Computed values

- TiSi in Pnma, orthorhombic, off-stoichiometric, +0.2 at.% Ti: r²SCAN + transition-state theory with r²SCAN vibrations (remark: this method missed its lab check on diffusion in compounds; leaves out a mechanism that could be faster; a lower path may exist; uses lower magnetic states in which it wasn't relaxed) activation energy for net-transport (non-tracer) diffusion of Si along the c axis at 300 °C 3.09 eV, log₁₀ of the c-axis Si diffusivity for net mass transport (not the tracer diffusivity) in cm²/s at 100 °C -45.2, log₁₀ of the c-axis Si diffusivity for net mass transport (not the tracer diffusivity) in cm²/s at 300 °C -30.5, log₁₀ of the c-axis Si diffusivity for net mass transport (not the tracer diffusivity) in cm²/s at 400 °C -26.5, pre-exponential factor of the net-transport (non-tracer) diffusion coefficient of Si along the c axis 0.0005 cm²/s, activation volume of the non-tracer, net-transport diffusivity of Si in the [001] direction 0.70 atomic volumes